Simulation summary

tetragonal Ti₂SnSr₃O₉ [P4/mmm] / DFT-PBE (remark: doubtful) / hole mass (harmonic mean over directions) 1.205 m_e
LiMg6GaO8 [P4/mmm], -2% uniaxial strain along [110] / vdW-DF-cx / hole mass (harmonic mean over directions) 1.367 m_e